film of cubic LaRu$_2$(110) on mullite-type Bi$_2$Al$_4$O$_9$(010) by r²SCAN+rVV10 -> shortest distance across 2.26 Å, interface dipole 0.362 eV
Fm-3m Cu(110) on Imma Zn2SnO4(100) [spinel (110)] by r²SCAN+rVV10 with HSE06 band edges (remark: this method failed a lab check: a barrier's change between two metals on one substrate) -> electron barrier 0.224 eV, hole barrier 2.59 eV
face-centered cubic Au(100) on B1 LiF(100), coincidence cell 2 by r²SCAN+rVV10 with HSE06 band edges (remark: this method failed a lab check: a barrier's change between two metals on one substrate) -> electron barrier 6.99 eV, hole barrier 4.86 eV
film of cubic CsPbBr$_3$(100) on cubic Si(100) by r²SCAN+rVV10 -> shortest distance across 2.33 Å, interface dipole -0.510 eV
In$_{0.4375}$Al$_{0.5625}$As/InP heterojunction, pseudomorphic on InP(110) by HSE06+SOC -> electron barrier from the first layer into the second -0.287 eV, hole barrier from the first layer into the second 0.174 eV, calculated first layer's gap 1.50 eV, calculated second layer's gap 1.38 eV
P212121 KAs(010) on I41/amd ZrSiO4(100) by r²SCAN+rVV10 -> work of separation 0.407 J/m², shortest distance across 2.57 Å, interface dipole -1.66 eV
orthorhombic ZnGeN$_2$(010)/orthorhombic BiNbO$_4$(010) heterointerface by r²SCAN+rVV10 with HSE06 band edges -> valence offset (film less substrate) 1.38 eV, conduction offset (film less substrate) 0.505 eV
PtSeTe/GeH vdW heterojunction by r²SCAN+rVV10 with HSE06 band edges -> electron barrier from the lower sheet into the upper -0.526 eV
cubic YPt$_3$(110) on sulvanite-type Cu$_3$TaTe$_4$(110), coincidence cell 2 by r²SCAN+rVV10 with HSE06 band edges (remark: this method failed a lab check: a barrier's change between two metals on one substrate) -> electron barrier 0.727 eV, hole barrier 0.905 eV
P63/mmc AuSn(10-10) on P42/mnm MnO2(100) by r²SCAN+rVV10 -> shortest distance across 2.00 Å, interface dipole -2.73 eV
film of 3C-Ag(110) on tetragonal CuInSe$_2$(110) by r²SCAN+rVV10 -> shortest distance across 2.61 Å, interface dipole -0.636 eV
InAs/In$_{0.8125}$Ga$_{0.1875}$As$_{0.0625}$P$_{0.9375}$ heterojunction, pseudomorphic on InP(001) by HSE06+SOC -> electron barrier from the first layer into the second 0.496 eV, hole barrier from the first layer into the second 0.503 eV, calculated first layer's gap 0.319 eV, calculated second layer's gap 1.32 eV
Fd-3m Si(110) on I-42d AgInTe2(110) by r²SCAN+rVV10 with HSE06 band edges -> valence offset (film less substrate) 0.203 eV, conduction offset (film less substrate) 0.522 eV
Fm-3m DyH2(111) on P63mc GaN(0001)A by r²SCAN+rVV10 -> shortest distance across 1.70 Å, interface dipole -2.54 eV
GaSb/In0.75Al0.25As on GaSb(001) by HSE06+SOC -> electron barrier from the first layer into the second -0.573 eV, hole barrier from the first layer into the second 0.615 eV, calculated first layer's gap 0.589 eV, calculated second layer's gap 0.631 eV
Fm-3m PbSe(111) on P-3m1 La2O3(0001) by r²SCAN+rVV10 with HSE06 band edges -> valence offset (film less substrate) 2.56 eV, conduction offset (film less substrate) -2.41 eV
chalcopyrite CuAlTe$_2$(110)/cubic ZnTe(110) heterointerface by r²SCAN+rVV10 with HSE06 band edges -> valence offset (film less substrate) 0.166 eV, conduction offset (film less substrate) 0.243 eV
Si(001)/Cr$_3$Si interface by r2SCAN meta-GGA -> interface energy 1.80 J/m²
film of cubic PdCu$_3$(111) on rhombohedral Bi$_2$Te$_3$(0001) by r²SCAN+rVV10 -> shortest distance across 2.70 Å, interface dipole 0.589 eV
Fm-3m Al(110) on Ibam Ba2ZnAs2(010) by r²SCAN+rVV10 -> shortest distance across 2.38 Å, interface dipole 2.25 eV
rhombohedral RbLaSe$_2$(10$\bar{1}$1)/cubic InP(110) heterointerface by r²SCAN+rVV10 with HSE06 band edges -> valence offset (film less substrate) -0.782 eV, conduction offset (film less substrate) 0.707 eV
Rh(111) on a LaAlO$_3$(11$\bar{2}$0) (rhombohedral perovskite structure) substrate by r²SCAN+rVV10 with HSE06 band edges -> electron barrier 2.09 eV
Zn$_{0.125}$Cd$_{0.875}$S$_{0.125}$Se$_{0.875}$/CdS heterojunction, pseudomorphic on InP(001) by HSE06+SOC -> electron barrier from the first layer into the second 0.0454 eV, hole barrier from the first layer into the second 0.575 eV, calculated first layer's gap 1.47 eV, calculated second layer's gap 2.09 eV
film of monoclinic XeF$_4$(10$\bar{2}$) on tetragonal AlInAs$_2$(112) [zincblende (110)] by r²SCAN+rVV10 -> work of separation 5.39 J/m², shortest distance across 1.66 Å, interface dipole 1.58 eV
Ir(001) on an Al$_2$O$_3$(0001) (corundum structure) substrate by r²SCAN+rVV10 with HSE06 band edges -> electron barrier 5.54 eV
hexagonal Mg(0001) on cubic SrN$_2$O$_6$(111) by r²SCAN+rVV10 with HSE06 band edges (remark: this method failed a lab check: a barrier's change between two metals on one substrate) -> electron barrier 1.09 eV, hole barrier 4.70 eV
In$_{0.1875}$Ga$_{0.8125}$P/Al$_{0.125}$Ga$_{0.875}$As heterojunction, pseudomorphic on AlAs$_{0.75}$P$_{0.25}$(110) by HSE06+SOC -> electron barrier from the first layer into the second -0.164 eV, hole barrier from the first layer into the second -0.391 eV, calculated first layer's gap 2.04 eV, calculated second layer's gap 1.48 eV
film of monoclinic CaGa$_4$O$_7$(100) on orthorhombic SiSe$_2$(110) by r²SCAN+rVV10 -> work of separation 0.311 J/m², shortest distance across 3.01 Å, interface dipole 0.489 eV
Fm-3m Au(110) on I41/amd ScVO4(101) by r²SCAN+rVV10 with HSE06 band edges (remark: this method failed a lab check: a barrier's change between two metals on one substrate) -> electron barrier 1.17 eV, hole barrier 2.97 eV
film of CaFe2O4-type SrY$_2$O$_4$(001) on B1 CdO(100) by r²SCAN+rVV10 -> work of separation 1.41 J/m², shortest distance across 2.20 Å, interface dipole 0.398 eV
orthorhombic KCuO$_2$(010)/hexagonal WSe$_2$(0001) heterointerface by r²SCAN+rVV10 with HSE06 band edges -> valence offset (film less substrate) -0.0853 eV, conduction offset (film less substrate) 1.44 eV
orthorhombic LaYO$_3$(100)/cubic InP(110) heterointerface by r²SCAN+rVV10 with HSE06 band edges -> valence offset (film less substrate) -1.83 eV, conduction offset (film less substrate) 3.15 eV